Simulation summary

Ti$_5$In$_4$, (110)-oriented film, ~7 Å thick, outermost In replaced by Pb | DFT-PBEsol | work function 4.2 eV